fluorinated wurtzite ZnO(10-10), with 11.9 F per nm², ligand transfer F* + CH3OH → OCH3* + HF, which hands OCH3 to a top Zn atom (originally bonded to 4 F and 1 O), 1.34 nm² cell
functional: r²SCAN+rVV10
remark: the surface is metastable, as it has a lower form
d(O–Zn) of the new bond in the product: 1.94 angstrom